| crystal | space group | case | functional | remark | result |
|---|---|---|---|---|---|
| platinum monosulfide | P42/mmc | [110], [001] shear strain component = +5.4% | PBEsol | - | E(ε) − E(0) 4.744 meV per atom; shear stress 1.554 GPa |
| HfSnCl8 | P2 | -3% uniaxial strain along [100] | PET-MAD-S 1.6+D3(BJ) (machine-learned potential) | - | E(ε) − E(0) 2.898 meV per atom; uniaxial stress σ (positive in tension) -1.145 GPa |
| InGa3O6 | Cm | +1% biaxial strain in the (001) plane | PET-OMAD-S+D3(BJ) (machine-learned potential) | - | E(ε) − E(0) 1.991 meV per atom; average in-plane stress (tensile positive) 2.745 GPa |
| ordered Sn0.5Ge0.25Si0.25 | R3m | biaxially strained by +3.6% in the (0001) plane, cell otherwise fixed | PET-OMat-S (machine-learned potential) | - | E(ε) − E(0) 25.84 meV per atom; average in-plane stress (tensile positive) 3.651 GPa |
| Ga2AlP3 | P3m1 | (0001) biaxial strain, ε = -1% | CHGNet 0.3.0 (machine-learned potential) | - | E(ε) − E(0) 1.320 meV per atom; average in-plane stress (tensile positive) -0.972 GPa |
| CdPTe3 | C2/m | -1.5% uniaxial strain along [100] | PET-OMAD-S+D3(BJ) (machine-learned potential) | - | E(ε) − E(0) 1.132 meV per atom; uniaxial stress σ (positive in tension) -0.841 GPa |
| ordered Ba0.5Sr0.5NbO3 | P4/mmm | (001) biaxial strain, ε = -1.5% | PBE | doubtful: it includes the strain energy of another functional's geometry | E(ε) − E(0) 21.93 meV per atom |
| sodium metagermanate | Cmc21 | (001) biaxial strain, ε = +1.5% | SevenNet-l3i5 (machine-learned potential) | - | E(ε) − E(0) 2.193 meV per atom; average in-plane stress (tensile positive) 1.580 GPa |
| Mg6CoNi2 | P2 | (001) biaxial strain, ε = +1% | MACE-MPA-0 (machine-learned potential) | - | E(ε) − E(0) 1.202 meV per atom; average in-plane stress (tensile positive) 1.099 GPa |
| CoNiCu2 | Pmm2 | +2% uniaxial strain along [100] | MACE-MPA-0 (machine-learned potential) | - | E(ε) − E(0) 2.401 meV per atom; uniaxial stress σ (positive in tension) 3.247 GPa |
| GeSi2O6 | C222 | (001) biaxial strain, ε = -1% | PET-OMat-S (machine-learned potential) | - | E(ε) − E(0) 1.072 meV per atom; average in-plane stress (tensile positive) -1.137 GPa |
| Pb2SSe | - | sheet, +0.75% biaxial strain in its plane | PBEsol | - | E(ε) − E(0) 1.139 meV per atom; avg. in-plane σ_2D (tension > 0) 0.536 N/m |
| ordered SnS0.5Se1.5 | P-3m1 | (0001) biaxial strain, ε = -3% | MACE-MPA-0+D3(BJ) (machine-learned potential) | - | E(ε) − E(0) 19.68 meV per atom; average in-plane stress (tensile positive) -4.520 GPa |
| tetragonal strontium hafnium oxide | I4/mcm | biaxially strained by +4.5% in the (001) plane, cell otherwise fixed | PET-OMat-S (machine-learned potential) | - | E(ε) − E(0) 54.25 meV per atom; average in-plane stress (tensile positive) 12.61 GPa |
| MgZr2O5 | Cmcm | (001) biaxial strain, ε = -1.5% | MACE-MPA-0 (machine-learned potential) | - | E(ε) − E(0) 5.730 meV per atom; average in-plane stress (tensile positive) -4.447 GPa |
| disilicon dinitride oxide | Cmc21 | (001) biaxial strain, ε = +1.2% | PBEsol | - | E(ε) − E(0) 3.483 meV per atom; average in-plane stress (tensile positive) 4.156 GPa |